Calculated properties

Task: estimate the r2SCAN result for an extra Ir atom in amorphous La2O3 (charge +3, mean over cells' lowest sites) (remark: this method missed its lab check; a learned potential made the glass).
Answer: shortest interatomic distance from Ir 1.88 Å